Simulation summary

HSE06 hybrid DFT predicts that Cs2NaMnH6(11-20) [P-3m1] (9.3 Å slab) has a calculated E_gap of 1.50 eV.
HSE06 hybrid DFT gives PdS(101) [P42/mmc] (15.1 Å slab) a calculated E_gap of 0.97 eV. Measurements on bulk PdS (P42/m) find a band gap of 1.6 eV.